{"formula": "VWIr2", "sg": "Cmmm", "xc": "SevenNet-0 (machine-learned potential)", "atomic volume [Å³ per atom]": 14.7}
{"formula": "Ti₆In₂ON", "sg": "#225", "xc": "PBEsol", "atomic volume [Å³ per atom]": 14.3}
{"formula": "Rh₂Co₃Ni", "sg": "#12", "xc": "HSE06", "atomic volume [Å³ per atom]": 12.8}
{"formula": "Ni2As", "sg": "Fm-3m", "xc": "GAM", "atomic volume [Å³ per atom]": 13.6}